TiNiAs (Pnma) / DFT (r2SCAN) / volume 13.6 Å³/atom
ZrLi2K2Te4 (C2/m, #12) / DFT (r2SCAN) / density 4.21 g/cm³ / energy above competing phases -3 meV/atom / cohesive energy 3.40 eV/atom
Tl2GeF6 (P-3m1, #164) / hybrid DFT (HSE06) / calculated band gap 6.25 eV
Zr10ReSb5 (I422) / DFT (r2SCAN) / density 8.08 g/cm³ / energy above competing phases 18 meV/atom / cohesive energy 5.53 eV/atom / states at Fermi level 0.65 per eV per atom
BaSrCa2Te4 (P63/mmc), start: r²SCAN / G₀W₀@r2SCAN / least direct gap by G0W0 from r2SCAN 3.85 eV / excess of the least direct gap over the band gap by G0W0 from r2SCAN 0.86 eV
ordered K0.75Na0.25H (Pm-3m, #221) / rev-vdW-DF2 / density 1.47 g/cm³ / energy above competing phases 35 meV/atom
MgSiF6 (R-3) / DFT (r2SCAN) / electronic permittivity 1.89 / lowest optical vibration at Γ 108 cm⁻¹ / highest vibration at Γ, with the longitudinal shift 863 cm⁻¹
WSb2O6 (Fmm2, #42) / r2SCAN+D4 / formation energy -1.85 eV/atom
Cs3TaO8 (I-42m, #121) / HSE06, on the structure from r2SCAN, of the electrons alone, at long wavelengths / birefringence in HSE06 0.018 / refractive index in HSE06 1.631
SCl2Br2 (Pmmn, #59) / DD-r2SCANH with spin-orbit coupling / excess of the least direct gap over the band gap by DD-r2SCANH 0.00 eV
BiTe2Br4 (P-1, #2) / r2SCAN+rVV10 / volume 35.1 Å³/atom
TiNa2Cs2Se4 (P42/mcm, #132) / r2SCAN+rVV10 / formation energy -1.42 eV/atom
U2Tl2O7 (C2/m, #12) / DFT (r2SCAN) / density 8.27 g/cm³ / energy above competing phases 33 meV/atom / cohesive energy 5.82 eV/atom
HfBeF6 (Cmcm, #63) / DFT (r2SCAN) / net magnetic moment 0.00 μB/atom
Cd2Ge3O8 (C2/m) / DFT (r2SCAN) / electronic permittivity by r2SCAN 3.85
TaO2I (Cm, #8) / r2SCAN+rVV10 (remark: without LO-TO splitting) / highest zone-center phonon frequency 738 cm-1